bare C54-TiSi2(001), reaction HfCl4 → HfCl3* + Cl*, 1.57 nm² cell / rev-vdW-DF2//r²SCAN+rVV10 (remark: not checked against measurements; other bonds change too; the product is barely a minimum; the slab has a lower form) / ΔE_r for forming the adsorbed products from the non-interacting reactants -3.22 eV